First-principles data

crystal  symmetry  case  theory  remark  result
trigonal ordered Hf0.5Zr0.5Sb0.5As0.5  P-3m1  -  DFT (r2SCAN)  -  unit-cell parameter a 3.918 Å; c 13.26 Å
trigonal rubidium silver selenide RbAg3Se2  P-3m1  point defect S_Se, 1 of 12 replaced  DFT (r2SCAN)  -  substitution energy -0.03 eV
Cu2InFeSe4  I-42m  -  PET-OMat-S (machine-learned potential)  -  V/N 23.3 Å^3/atom
monoclinic Fe-Pd-Ni compound FePd2Ni7  P2/m  point defect In_Pd, 1 of 6 replaced  DFT (r2SCAN)  -  mean density of states in a window of roughly ±0.4 eV centred on E_F 0.950 states/eV per atom; spin polarization ratio near the Fermi energy -67.37 %; total magnetic moment per cell 25.08 Bohr magnetons; maximum spin magnetic moment on a single atom 3.158 Bohr magnetons
Al3BNP3  Cm  (010) surface, 3.5 Å film  r²SCAN+D4  -  surface energy γ 0.58 J m-2
monoclinic tantalum arsenide TaAs2  C2/m  neutral point defect Ta_As (8-fold site), 36-atom simulation cell, Ta-rich chemical potentials  DFT (r2SCAN)  -  defect formation enthalpy ΔH_f 2.49 eV
monoclinic ordered Cs0.5K1.5LiSb  Pm  -  DFT (PBEsol)  -  electron band mass 0.17 m_0
monoclinic VTeI  P2_1/m  -  rev-vdW-DF2  -  frequency of the lowest Γ-point optical mode (negative values denote imaginary frequencies) 82.81 cm-1
hexagonal hafnium platinum aluminum germanide Hf3PtAl3Ge2  P-62m  (10-10) facet, 17.6-Å-thick slab  hybrid DFT (HSE06)  -  work function 3.64 eV
monoclinic Ge2Si  P2/m  (100) facet, slab thickness 10.3 Å, H-passivated  DFT (PBEsol)  -  IP 4.63 eV
rhombohedral cesium gold fluoride CsAuF6  R-3  -  DFT (r2SCAN)  -  V/N 17.8 Å^3/atom
tetragonal La-Pd-In compound La3PdIn11  P4/mmm  neutral point defect V_In (site 3 of 4), calculated in a cell of 30 atoms  DFT (PBEsol)  -  mean density of states in a window of roughly ±0.4 eV centred on E_F 0.463 states/eV per atom
tetragonal scandium iron phosphide ScFe4P2  P4_2/mnm  (001) facet, 8.8-Å-thick slab  PBEsol+DMFT  -  calculated VBM–CBM gap 0.00 eV
orthorhombic Ta-Nb-V-W compound TaNbVW9  Imm2  -  SOGGA11  -  heat of formation -0.08 eV atom⁻¹
HfAu2Al  Fm-3m  Pt substituting for Au, 1 in 16  PET-OMat-S (machine-learned potential)  -  substitution energy -0.98 eV
tetragonal rubidium copper chloride RbCuCl3  I4/mmm  neutral point defect O_i, calculated in a cell of 30 atoms  DFT (r2SCAN)  -  largest displacement of a host atom 0.668 Å
monoclinic InAsP2Se6  P2_1  -  DFT (PBEsol)  -  electron band mass 0.31 m_0
orthorhombic palladium germanide Pd2Ge3  Pnma  (001) facet, 12.6-Å-thick slab  DFT (PBEsol)  -  work function 4.57 eV
rhombohedral Ba-Ca-Ni compound Ba3CaNi  R-3m  point defect Al_Ni, 1 of 7 replaced  DFT (PBEsol)  -  unit-cell parameter a 8.632 Å; c 10.60 Å; doped-site bond distance d_avg, averaged over the 6 nearest neighbours 3.272 Å; relative change in mean atomic volume 3.290 %
trigonal Pt-Pd compound Pt2Pd7  P-31m  -  HISS  -  mean density of states in a window of roughly ±0.2 eV centred on E_F 1.211 states/eV per atom
monoclinic ordered AlTeCl0.5I0.5  Cm  point defect Si_Al (next to 1 Cl), 1 of 12 replaced  r²SCAN+D3(BJ)  -  unit-cell parameter a 15.79 Å; unit-cell parameter b 4.144 Å; c 6.411 Å; average distance from the dopant site to its nearest neighbor 2.069 Å; relative change in mean atomic volume 0.699 %
Sn3Sb2As  I4/mmm  (001) surface, 17.9 Å film  DFT (PBEsol)  doubtful  mean density of states in a window of roughly ±0.2 eV centred on E_F 0.513 states/eV per atom
lithium niobate-type TiMgO3  -  point defect Ir_Mg, 1 of 8 replaced  DFT (PBEsol)  -  substitution energy 6.74 eV
trigonal Pt-Ni-Cu-Al compound PtNi3Cu2Al4  P3m1  -  PET-OMat-S (machine-learned potential)  -  C44 40.21 GPa; Poisson's ratio (Voigt–Reuss–Hill average) 0.354; longitudinal sound speed in the polycrystalline material 5.248 km/s; shear sound speed (polycrystalline) 2.494 km/s; Θ_D (elastic) 346.5 K